Computed values

Compound  Symmetry  Case  Functional  Result
rock-salt NZr  -  +2.4% biaxial strain in (001), no Poisson relaxation  WC  minimum optical phonon frequency ω_min at the Γ point (imaginary modes negative) 421.8 1/cm
NbRuO4  Cmmm  -0.5% biaxial strain in the (010) plane  PET-MAD-S 1.6 (machine-learned potential)  strain-induced change in total energy 1.004 meV per atom; mean in-plane stress (negative in compression) -2.968 GPa
FeNi6Pt  No. 25  -  PET-OMat-S (machine-learned potential)  formation enthalpy -0.05 eV atom⁻¹
YAlGa2N4  I-4  -  PBE0@PBE  calculated energy gap 3.88 eV
L10 PdPt  -  biaxially strained by -1% in the (001) plane  vdW-DF-C09  density of states N(E) averaged over approximately EF ± 0.2 eV 1.808 states/eV per atom; strain-induced change in total energy 2.575 meV per atom; mean in-plane stress (negative in compression) -2.600 GPa
FeLa2MnO6  No. 225  -  DFT-HSE06  calculated energy gap 0.00 eV
KAgTe  P4/nmm  +1.5% uniaxial strain along [100]  PET-MAD-S 1.6+D3(BJ) (machine-learned potential)  volume 29.5 Å³ per atom
NbO4Sc  No. 115  -  MACE-MPA-0 (machine-learned potential)  volume 10.9 Å³ per atom